HSE06-D3(BJ)//r2SCAN+rVV10 run on hydroxylated α-cristobalite SiO2(101) with 4.9 single silanols per nm², reaction O-H* + SiMe3Cl + H2O → O-SiMe3* + HCl + H2O (first ligand exchange), surface supercell of 1.63 nm² (remark: not checked against measurements) finished: ΔE_coads, both molecules before reaction, negative means bound = -1.34 eV, reaction energy after desorption of the gaseous product, relative to the separated reactants = -0.29 eV, E(separated products, best site found) − E(separated reactants) = -0.38 eV, pre-desorption reaction energy, from separated reactants to adsorbed products = -1.14 eV, combined desorption energy of both gas-phase products = 0.85 eV
r2SCAN ΔSCF run on low-density a-InGaZnO4 (ρ = 4.75 g/cm³), metal atom (of those within 4 Å) whose 1s level changes most at interstitial H (charge +1) (remark: not checked against measurements; a learned potential made the glass; some sites include a lasting rearrangement of the glass) finished: 1σ scatter in ΔEB(Ga 2p) over 10 sites where the atom is Ga = 0.40 eV, 1σ scatter in ΔEB(In 3d) over 11 sites where the atom is In = 0.22 eV
ωB97M-V//ωB97X-D3(BJ) run on the gas-phase dissociative electron attachment e⁻ + InMe2(SMe) → InMe(SMe) + CH3⁻ (remark: not checked against measurements) finished: thermochemical threshold Eth(0 K) = 2.65 eV
HSE06 + Boltzmann transport with a constant mean free path run on BaP2Ru2 (space group I4/mmm), r2SCAN-optimized geometry (remark: the same calculation in r2SCAN missed its lab check) finished: 295 K ordinary Hall coeff. (low field, B along a, − for electrons, + for holes) = 6.74 ×10⁻¹⁰ m³/C, low-field ordinary Hall coefficient RH at 295 K for B ∥ c = -7.17 ×10⁻¹⁰ m³/C, ordinary RH at 295 K (low-field limit, directional average, negative if electron-like) = 2.10 ×10⁻¹⁰ m³/C
ωB97M-V//ωB97X-D3(BJ) run on gas-phase ion-pair formation e⁻ + SiMe3(NCO) → SiMe2(NCO)⁺ + CH3⁻ + e⁻ (remark: not checked against measurements) finished: thermochemical threshold Eth(0 K) = 10.37 eV
transition-state theory on CCSD(T)//PBE0-D3(BJ) run on gas-phase reaction MgEt2 + NH3 → MgEt(NH2) + C2H6 (remark: not checked against measurements; the barrier from the reactants' complex may be much higher) finished: log10 of the effective first-order rate constant in s⁻¹ for 100 Pa of coreactant at 200 °C = 1.8, log10 of the effective first-order rate constant in s⁻¹ for 100 Pa of coreactant at 300 °C = 1.9, log10 of the effective first-order rate constant in s⁻¹ for 100 Pa of coreactant at 400 °C = 2.1
r2SCAN-D4//PBE0-D3(BJ) run on gas-phase reaction Si(nPr)(OMe)3 → SiH(nPr)(OMe)2 + HCHO (remark: not checked against measurements) finished: Δ‡H at 298 K (one step) = 283.8 kJ/mol
PBE0-D3(BJ)//ωB97X-D3(BJ) run on gas-phase ion-pair formation e⁻ + AlMe(SH) → AlMe⁺ + SH⁻ + e⁻ (remark: not checked against measurements) finished: thermochemical threshold Eth(0 K) = 8.16 eV
PBEsol ΔSCF on r2SCAN+rVV10 geometries run on bare (110) face of RuAl, Sn atom (in Cl2Sn; bonded to 2 Cl, and to Ru of the surface) of reacted SnCl4 (split into Cl2Sn (on Ru) and 2 × Cl (on Al and Ru)), at a coverage of 1.00/nm² (remark: its lab check passed, but had no case like this; its calibration, in a metal, may not carry over; other products may be lower) finished: Sn 3d5/2 BE (vs. EF, one-point calibration to experiment) = 485.53 eV
BEEF-vdW on rescaled rev-vdW-DF2 geometries run on single Cu-for-Al substitution 4.2 Å under the mixed Al–Ni termination of NiAl(110) (remark: the same calculation in rev-vdW-DF2 missed its lab check on pure metals) finished: ΔE_sub (Cu from Cu(s), Al to Al(s)) = 1.09 eV
HSE06 on r2SCAN+rVV10 geometries run on free-standing (001) slab of polar orthorhombic (Pca21) Hf0.5Zr0.5O2 with 6 cation layers, polar axis c, Hf and Zr in alternate planes, with 2 × (OH⁻ added on the positive face and H⁺ added on the negative face) per 26 Å² cell, faces named by its polarization as cut (remark: not checked against measurements; the film left that phase as it relaxed, and what it became depends on the search; sensitive to the arrangement of H; the k-mesh can miss a band edge) finished: ionization energy at the positive polar face = 7.95 eV, ionization potential (IP) of the negative polar face = 7.95 eV, Eea (positively polarised face) = 2.40 eV, Eea (negatively polarised face) = 2.40 eV, theoretical band gap (counting any surface states) = 5.55 eV
r2SCAN run on NiSi (space group Pnma), freestanding 3.06 nm thick membrane with (001) surface orientation, made, 44-atomic-layer slab, Si-terminated on both sides, unrelaxed spacing of 0.59 Å to the subsurface Ni layer (remark: a slightly lower magnetic state may exist) finished: N(EF) = 0.320 states/(eV atom)